DFT results

1. α-cristobalite SiO2(101) with 4.9 single silanols per nm², loss peak (mostly the O-H stretch of weakly hydrogen-bonded OH bonded to Si; the higher in wavenumber of 2 such) in the infrared difference spectrum (after less before, reacting groups only, field normal to the surface, 20 cm-1 line width) of the step O-HfCl3* + O → O-HfOCl2* + Cl (earlier: HfCl4 binds at O-H and loses Cl as HCl), 1.6 nm² cell: r2SCAN+rVV10 (remark: not checked against measurements; the product may have lower forms) equivalent single-line IR intensity of the bleach (peak-height basis, per cell) 70 km/mol